Pt4PdCu7 in P-3m1; HSE06 hybrid DFT; incompressibility: 181 GPa
orthorhombic VOBr₂ in Immm, nanosheet, number of layers: 1; HISS (remark: doubtful: this k-mesh is coarse for a metal); EA: 6.15 eV
rhombohedral Al₅Ni₂Rh₂Ir (11-20) surface in R3m, d_slab = 4.2 Å; DFT (PBEsol); electron work function: 4.88 eV
Be2HgZnTe4 in Cm; DFT (PBEsol); direction-averaged hole mass m_h (harmonic mean): 0.241 m₀
hexagonal RbTe in P-62m, neutral Hᵢ center, 36 atoms per supercell; DFT (PBEsol); calculated energy of the lowest unoccupied state relative to the highest occupied state: 0.000 eV
SnCu₂Cl₆, Pd(Cu) center in a sheet, 1-in-8 replacement; r2SCAN+D3(BJ)-ATM; total magnetic moment per cell: 1.071 μ_B; largest local magnetic moment (spin contribution): 0.796 μ_B
tetragonal Ni₂PtRh in P4mm; DFT (PBEsol); formation energy per atom: 0.02 eV atom⁻¹
tetragonal ordered Hf₀.₂₅Zr₀.₇₅IrSb in P-42m; r2SCAN meta-GGA; formation energy per atom: -0.80 eV atom⁻¹
epsilon-FeSi in P2₁3, Ge(Fe) center, 1-in-16 replacement; PBEsol+SOC; total magnetic moment per cell: 2.002 μ_B; largest local magnetic moment (spin contribution): 0.417 μ_B; largest absolute orbital contribution to an atom's magnetic moment: 0.009 μ_B
NaAlPO4F in C2/c, Si substituting for P, 1 in 4; DD-r2SCANH; calculated widest band gap in the vicinity of the Fermi level: 6.030 eV; calculated energy of the lowest unoccupied state relative to the highest occupied state: 4.124 eV; total magnetic moment per cell: 1 μ_B; largest local magnetic moment (spin contribution): 0.432 μ_B
CdZn4SSe4 in I-4m2; Stillinger-Weber (force field); volume: 23.1 Å3/atom
Ruddlesden-Popper ZrBa₂O₄ in I4/mmm, In(Zr) center, 1-in-5 replacement; MS0 (remark: doubtful: it includes the strain energy of another functional's geometry); ΔE_sub: 7.82 eV
trigonal Bi₂Sb₄S₂Te₇ in P3m1, neutral V(Sb) center (site 3 of 4), 45 atoms per supercell; HSE06+D3(BJ) (remark: doubtful: a missing or small moment may come from starting with too little spin, or none); calculated energy of the lowest unoccupied state relative to the highest occupied state: 0.000 eV
tetragonal Al₂Au₂Sr in P4/nmm; HSE06 hybrid DFT; N(E) within ~0.2 eV of E_F: 0.366 states/eV per atom
cubic FeFr₃F₆ (110) surface in Fm-3m, d_slab = 10.1 Å; sX-LDA; ionization potential: 8.52 eV
YPt2Pd3 in R-3m, (0001) surface, 14.0 Å film; vdW-DF3-opt1 (remark: doubtful: it includes the strain energy of another functional's geometry); E_surf: 1.72 J m⁻²
rhombohedral Ti₂Zr₂C₃N (11-20) surface in R-3m, d_slab = 7.9 Å; DFT-LDA; N(E) within ~0.2 eV of E_F: 0.307 states/eV per atom
orthorhombic ReMoS₃Te in Pmn2₁, nanosheet, 2 ML; HSE06+D3(BJ) (remark: doubtful: the differences between the cells may be largely numerical noise or rounding); N(E) within ~0.2 eV of E_F: 0.404 states/eV per atom
cubic TaTiSr₂O₆ in Fm-3m, neutral V(Sr) center, 30 atoms per supercell; r2SCAN meta-GGA; N(E) within ~0.4 eV of E_F: 0.172 states/eV per atom
Fe2Pt2PdNi3 in P4mm, neutral Fe vacancy (next to 4 Ni, 4 Pd and 4 Pt), 32-atom cell; DFT (PBEsol); N(E) within ~0.4 eV of E_F: 0.907 states/eV per atom; spin polarization near E_F: -44.79 %; total magnetic moment per cell: 33.25 μ_B; largest local magnetic moment (spin contribution): 3.144 μ_B
tetragonal WLiFrO₄ in I-4, neutral Li(W) center, 28 atoms per supercell; PBEsol+SOC (remark: doubtful: the cell's symmetry or starting geometry may have kept it from a lower structure); total magnetic moment per cell: 4.993 μ_B; largest local magnetic moment (spin contribution): 0.995 μ_B; largest absolute orbital contribution to an atom's magnetic moment: 0.015 μ_B
trigonal Ni₈Co₃Fe in P-31m; r2SCAN meta-GGA; incompressibility: 219 GPa
Ni6BSn2 in Fm-3m; HSE06 hybrid DFT (remark: doubtful: it includes the strain energy of another functional's geometry); formation energy per atom: -0.24 eV atom⁻¹
tetragonal Rh₅Ru₄ in I4/mmm; mBEEF; N(E) within ~0.4 eV of E_F: 0.955 states/eV per atom
orthorhombic Sc₂SbS (001) surface in Pnma, d_slab = 13.1 Å; vdW-DF-cx; electron work function: 1.56 eV
Ba5SSe4 in Immm, (100) surface, 9.2 Å film; HSE06 hybrid DFT; E_surf: 0.62 J m⁻²
In2GaAlSe6 in C2/c, (001) surface, 7.9 Å film; MACE-MPA-0 (machine-learned potential); E_surf: 0.33 J m⁻²
trigonal Ga₂Au₂ScY (11-20) surface in P-3m1, d_slab = 6.6 Å; r2SCAN+SOC; electron work function: 4.34 eV
cubic Laves phase Al₂Yb, neutral Oᵢ center, 24-atom supercell, Yb-rich conditions; DFT (PBEsol); ΔE_f: -3.68 eV
Heusler InPd₂Gd (110) surface, d_slab = 7.1 Å; HISS; electron work function: 3.46 eV
orthorhombic Pt₂YGe in Pnma; DFT (PBEsol) (remark: without LO-TO splitting); highest optical phonon frequency at Γ: 250 1/cm
cubic Ru₇Zr₄Ge₆ in Im-3m, Pb(Ge) center, 1-in-12 replacement; DFT (PBEsol); N(E) within ~0.4 eV of E_F: 0.575 states/eV per atom